Relaxed structures from a DFT study of these cases:
- H2O adsorbed on a full inhibitor layer of benzenethiol (bound by PhSH → C6H5S* + ½ H2; 1.9 per nm²) on bare Ru(0001)
- the reaction C6H5S* + H2O → PhSH + OH* at a full inhibitor layer of benzenethiol (bound by PhSH → C6H5S* + ½ H2; 1.9 per nm²) on bare Ru(0001)

They can include metastable forms and reference structures, such as a clean host or a free molecule. Learned potentials proposed many of the starting structures, and made any amorphous part.

A slab (C12H11ORu100S2), relaxed in r2SCAN+rVV10 with the first 50 atoms held:
126
Lattice="13.485 0 0 -6.7425 11.6784 0 0 0 25" pbc="T T F"
Ru 0 1.557 6
Ru 2.697 1.557 6
Ru 5.394 1.557 6
Ru 8.091 1.557 6
Ru 10.788 1.557 6
Ru -1.348 3.893 6
Ru 1.348 3.893 6
Ru 4.045 3.893 6
Ru 6.742 3.893 6
Ru 9.44 3.893 6
Ru -2.697 6.228 6
Ru 0 6.228 6
Ru 2.697 6.228 6
Ru 5.394 6.228 6
Ru 8.091 6.228 6
Ru -4.045 8.564 6
Ru -1.348 8.564 6
Ru 1.348 8.564 6
Ru 4.045 8.564 6
Ru 6.742 8.564 6
Ru -5.394 10.9 6
Ru -2.697 10.9 6
Ru 0 10.9 6
Ru 2.697 10.9 6
Ru 5.394 10.9 6
Ru 1.348 0.779 8.126
Ru 4.045 0.779 8.126
Ru 6.742 0.779 8.126
Ru 9.44 0.779 8.126
Ru 12.136 0.779 8.126
Ru 0 3.114 8.126
Ru 2.697 3.114 8.126
Ru 5.394 3.114 8.126
Ru 8.091 3.114 8.126
Ru 10.788 3.114 8.126
Ru -1.348 5.45 8.126
Ru 1.348 5.45 8.126
Ru 4.045 5.45 8.126
Ru 6.742 5.45 8.126
Ru 9.44 5.45 8.126
Ru -2.697 7.786 8.126
Ru 0 7.786 8.126
Ru 2.697 7.786 8.126
Ru 5.394 7.786 8.126
Ru 8.091 7.786 8.126
Ru -4.045 10.121 8.126
Ru -1.348 10.121 8.126
Ru 1.348 10.121 8.126
Ru 4.045 10.121 8.126
Ru 6.742 10.121 8.126
Ru -0.014 1.563 10.247
Ru 5.398 1.565 10.248
Ru 8.091 1.552 10.238
Ru 4.047 3.883 10.244
Ru 9.441 3.878 10.22
Ru -2.678 6.237 10.225
Ru 2.694 6.204 10.235
Ru 8.072 6.243 10.236
Ru -1.345 8.572 10.247
Ru 1.335 8.57 10.223
Ru 4.063 8.574 10.239
Ru 2.697 1.561 10.254
Ru 10.788 1.557 10.259
Ru -1.35 3.894 10.258
Ru 1.356 3.888 10.265
Ru 6.741 3.892 10.261
Ru 0.003 6.233 10.272
Ru 5.389 6.229 10.267
Ru -4.047 8.561 10.258
Ru 6.75 8.57 10.261
Ru -5.394 10.89 10.255
Ru -2.7 10.898 10.266
Ru -0.016 10.9 10.258
Ru 2.693 10.899 10.273
Ru 5.405 10.9 10.253
Ru 12.166 0.728 12.337
Ru 1.392 0.806 12.275
Ru 4.055 0.779 12.306
Ru 6.713 0.793 12.293
Ru 9.418 0.778 12.288
Ru 0.041 3.119 12.299
Ru 2.698 3.112 12.307
Ru 5.371 3.092 12.294
Ru 10.823 3.096 12.347
Ru -1.32 5.436 12.308
Ru 1.33 5.385 12.318
Ru 6.736 5.436 12.307
Ru 9.444 5.465 12.251
Ru 5.4 7.73 12.336
Ru -2.734 7.813 12.35
Ru -0.023 7.773 12.343
Ru 2.709 7.77 12.258
Ru 4.039 10.144 12.293
Ru -4.032 10.166 12.305
Ru -1.388 10.163 12.304
Ru 6.733 10.16 12.333
Ru 8.069 3.091 12.361
Ru 4.094 5.447 12.367
Ru 8.132 7.821 12.353
Ru 1.332 10.155 12.361
O 5.967 11.217 14.033
C 8.203 4.836 14.338
C 10.678 4.812 14.326
C 9.448 5.561 14.347
S 4.379 6.815 14.311
C 1.556 7.058 14.336
S -4.027 7.373 14.316
C 2.832 9.18 14.338
C 2.822 7.74 14.356
C 9.423 2.686 14.489
C 8.181 3.4 14.505
C 10.682 3.376 14.49
C 0.314 7.783 14.482
C 0.357 9.22 14.482
C 1.603 9.923 14.505
H -1.88 5.35 14.562
H 7.293 5.395 14.59
H 1.559 5.986 14.569
H 3.776 9.68 14.588
H 6.681 11.593 14.568
H 9.42 1.647 14.814
H -0.536 9.752 14.803
H 11.544 2.901 14.944
H 7.307 2.941 14.95
H -0.529 7.295 14.956
H 1.645 10.908 14.955
